{"formula": "A15 Nb3Rh", "xc": "PET-OMAD-S (machine-learned potential)", "νH": 0.324, "polycrystalline longitudinal sound velocity [km s⁻¹]": 5.431, "transverse wave speed cT in a polycrystalline solid [km s⁻¹]": 2.772, "Debye temperature ΘD from the average sound velocity [K]": 361.9}
{"formula": "Hf8Co2MgAg", "sg": "I4/mmm", "xc": "PBEsol", "νH": 0.299, "polycrystalline longitudinal sound velocity [km s⁻¹]": 3.920, "transverse wave speed cT in a polycrystalline solid [km s⁻¹]": 2.099, "Debye temperature ΘD from the average sound velocity [K]": 262.3}
{"formula": "Cs2CaMgF6", "sg": "Fm-3m", "xc": "PBEsol", "νH": 0.262, "polycrystalline longitudinal sound velocity [km s⁻¹]": 4.855, "transverse wave speed cT in a polycrystalline solid [km s⁻¹]": 2.757, "Debye temperature ΘD from the average sound velocity [K]": 361.1}
{"formula": "Y3AlO", "sg": "Pm-3m", "xc": "PBEsol", "νH": 0.245, "polycrystalline longitudinal sound velocity [km s⁻¹]": 5.746, "transverse wave speed cT in a polycrystalline solid [km s⁻¹]": 3.338, "Debye temperature ΘD from the average sound velocity [K]": 403.5}
{"formula": "KNa2Sb", "sg": "Fm-3m", "xc": "LDA", "νH": 0.221, "polycrystalline longitudinal sound velocity [km s⁻¹]": 3.741, "transverse wave speed cT in a polycrystalline solid [km s⁻¹]": 2.239, "Debye temperature ΘD from the average sound velocity [K]": 247.1}
{"formula": "VMoPtNi", "sg": "Pmmm", "xc": "PBEsol", "νH": 0.298, "polycrystalline longitudinal sound velocity [km s⁻¹]": 5.851, "transverse wave speed cT in a polycrystalline solid [km s⁻¹]": 3.140, "Debye temperature ΘD from the average sound velocity [K]": 441.4}
{"formula": "Sr2ScAuO6", "sg": "Fm-3m", "xc": "vdW-DF3-opt1", "νH": 0.267, "polycrystalline longitudinal sound velocity [km s⁻¹]": 6.416, "transverse wave speed cT in a polycrystalline solid [km s⁻¹]": 3.618, "Debye temperature ΘD from the average sound velocity [K]": 511.0}
{"formula": "PbZnSeTe", "sg": "Cc", "xc": "r2SCAN", "νH": 0.342, "polycrystalline longitudinal sound velocity [km s⁻¹]": 2.605, "transverse wave speed cT in a polycrystalline solid [km s⁻¹]": 1.277, "Debye temperature ΘD from the average sound velocity [K]": 137.1}